DFT results

compound & symmetry & case & theory & result & experiment \\
\hline
AlB$_4$N$_5$ & R3m & +1% biaxial strain parallel to (0001) & PET-OMat-S+D3(BJ) (machine-learned potential) & mean phonon thermal conductivity κ$_{ph}$ at a temperature of 300 K 167.9 W m-1 K-1; lattice thermal conductivity perpendicular to the c axis at room temperature 216.3 W m-1 K-1; average lattice thermal conductivity of the isotopically pure crystal at room temperature 200.8 W m-1 K-1 & - \\
4H-SiC & P63mc & +0.5% biaxial strain in the (10-10) plane & PET-MAD-S 1.6 (machine-learned potential) & mean phonon thermal conductivity κ$_{ph}$ at a temperature of 300 K 375.0 W m-1 K-1; lattice thermal conductivity perpendicular to the c axis at room temperature 399.1 W m-1 K-1; phonon thermal conductivity along the c-axis at room temperature 326.8 W m-1 K-1; average lattice thermal conductivity of the isotopically pure crystal at room temperature 410.8 W m-1 K-1 & unstrained SiC (4H, P63mc): thermal conductivity 5 W/(cm K), thermal conductivity 471 W/(m K) (single crystal, in the basal plane, 300 K, semi-insulating), thermal conductivity 324 W/(m K) (single crystal, along c, 300 K, semi-insulating) \\